First-principles data

1. amorphous SiO2 with 4.1 OH per nm², tetraisopropoxohafnium adsorbed on a full inhibitor layer of (dimethylamino)trimethylsilane (bound by SiMe3(NMe2) + H* → SiC3H9* + C2H7N; 2.8 per nm²), less one molecule per cell,, 1.45 nm² cell, gas at 10 Pa: transition-state theory on optB88-vdW//r2SCAN+rVV10 (remark: not checked against measurements; crowded by its periodic images; one patch of a glass that a learned potential made; the slab has a lower form; with estimated vibrations) log10 of the equilibrium fractional coverage by the intact molecule, ignoring reactions (250 °C) -4.5